[hybrid DFT (HSE06)] HfW2O8 (space group C2/c): computed minimum vertical gap between the valence and conduction bands = 4.47 eV, mass density = 6.37 g/cm3, energy relative to competing phases = 21 meV/atom
[r²SCAN+D4] Bi2S3 (space group C2/m): net magnetic moment μ = 0.00 μ_B/atom
[r²SCAN+rVV10] LuB (space group R-3m): formation energy from the elements = -0.54 eV atom⁻¹
[Boltzmann equation in r²SCAN+rVV10] Cs6InSb3 (space group P2_1/m), temperature: 300: r²SCAN+rVV10 κ_l,avg at T = 300 K = 0.31 W/m·K, 300 K lattice thermal conductivity (LTC) in the lowest-κ direction from r2SCAN Boltzmann transport calculations = 0.29 W/m·K, κ_L,max/κ_L,min at 300 K (r2SCAN, BTE) = 1.18, mean relative phonon linewidth at 300 K (BTE, r2SCAN) = 4.51 %, relative coherence contribution to the lattice thermal conductivity at 300 K (BTE, r2SCAN) = 34.66 %
[DFT (r2SCAN)] half-Heusler ZrCoSb, temperature: 300: lattice thermal conductivity along the most conductive direction at 300 K (BTE, r2SCAN) = 26.31 W/m·K, mean κ_lat at 300 K with no phonon–isotope scattering (r2SCAN phonon BTE) = 27.84 W/m·K, r2SCAN BTE 4ph share of heat-carrying phonon scattering at T = 300 K = 5.0 %, mean free path above which phonons carry half of the heat at 300 K (Boltzmann transport, r²SCAN) = 43.4 nm, lattice thermal conductivity along the a axis at 300 K from the Boltzmann transport equation with r2SCAN = 26.31 W/m·K, lattice contribution to the thermal conductivity along b at 300 K (Boltzmann transport, r2SCAN meta-GGA) = 26.31 W/m·K [lab value: thermal conductivity 12.6 W/(m K) (half-Heusler, polycrystal, 323 K, lattice part)]
[hybrid DFT (HSE06)] NaSc2PS2 (space group P-3m1): computed band gap E_g = 0.97 eV
[DFT (r2SCAN)] 2H beta-gallium selenide: mass density = 4.80 g/cm3, crystal binding energy relative to isolated atoms = 3.38 eV atom⁻¹ [lab value: density 5.03 g/cm³ (hexagonal)]
[DFT (r2SCAN)] rutile-type ZrO2 (space group P42/mnm): shear modulus μ = 99 GPa, tensile modulus = 257 GPa [lab value: ZrO2 (monoclinic, P21/c): shear modulus 96.5 GPa; ZrO2 (phase not stated): Young's modulus 200 GPa (ceramic, in tension)]
[DFT (r2SCAN)] KV3Mo2O14 (space group Cm): computed band gap E_g = 2.39 eV
[DFT (r2SCAN)] CuBe(100) (space group P2_13): work function Φ = 4.64 eV
[DFT (r2SCAN)] Sr2Nd4Y2Bi4O6Te (space group I4mm) (remark: 4f moments left out): net magnetic moment μ = 0.00 μ_B/atom
[hybrid DFT (HSE06)] ZnCoRhO4 (space group Imma), temperature: 300: lattice thermal conductivity along the most conductive direction at 300 K from the Boltzmann transport equation with HSE06 = 55.56 W/m·K, directionally averaged lattice thermal conductivity κ_L of the isotopically pure crystal at 300 K from the HSE06 phonon BTE = 55.02 W/m·K, relative contribution of four-phonon processes to the scattering of heat-carrying modes at 300 K, from the Boltzmann transport equation with HSE06 = 4.6 %, phonon MFP at 50% of cumulative κ_L at 300 K from the HSE06 Boltzmann transport equation = 203.6 nm, a-axis lattice thermal conductivity at 300 K (BTE, HSE06) = 52.22 W/m·K, phononic thermal conductivity κ_ph parallel to the crystallographic b axis at 300 K from the BTE at the HSE06 level = 55.56 W/m·K
[DFT (r2SCAN)] ScTi3B6 (space group Amm2): net magnetic moment μ = 0.00 μ_B/atom
[DFT (r2SCAN)] BeGaBO4 (space group R-3): shear modulus μ = 82 GPa, tensile modulus = 212 GPa
[DFT (r2SCAN)] VW7 (space group Im-3m), (310) surface: surface energy per unit area = 4.01 J m⁻²
[DFT (r2SCAN)] CsHgAlSe3 (space group C2/c): net magnetic moment μ = 0.00 μ_B/atom